First-principles data

We ran r2SCAN+rVV10 on a polar o-phase (Pca21) HfO₂ (100) film with 6 layers of metal ions and vacuum on both sides (polar axis: c, adsorbed HCl: 1 per face, cell area: 25 Å²) (remark: not checked against measurements) and found that its surface stress along the cell's 5.01 Å edge (positive if tensile) is -1.89 N/m, its surface stress perpendicular to the cell's 5.01 Å edge (positive if tensile) is -2.24 N/m and its magnitude of the shear surface stress along the cell's 5.01 Å edge is 2.54 N/m.